DFT results

[optPBE-vdW] TiZrS3Se (space group No. 8), at the lattice parameters of HfZrS3Se: calculated energy gap = 0.54 eV
[HSE12] AlVO4 (space group C2/m): calculated energy gap = 4.62 eV
[HSE12] Zn2PbSiN4 (space group Pm): calculated energy gap = 0.74 eV
[GW (G0W0@HSE06)] InGaAl2N4 (space group No. 12), P = 7.5 GPa: calculated energy gap = 3.94 eV